First-principles data

Crystal; Space group; Case; Theory; Remark; Result
ordered SnSi2.5Ge0.5C3; Cm, monoclinic; -; LDA; -; density of states N(E) averaged over approximately E_F ± 0.4 eV 0.099 states/eV per atom
YRhGa; Pnma; In substituting for Ga, 1 in 8; LDA; doubtful: it includes the strain energy of another functional's geometry; substitution energy 0.53 eV
Y3MnAlS7; P63, hexagonal; bismuth at the sulfur position (site 3 of 3), 1/14 substitution; PBEsol; "not the ground state; doubtful: the moment doesn't fit the electron count, so bands are partly filled on this k-mesh"; "total magnetization of the cell 8.5 Bohr magnetons; maximum site-projected spin moment 3.744 Bohr magnetons"
K2TlInAu4I8; P222, orthorhombic; -; PBEsol; -; computed band-gap energy 1.86 eV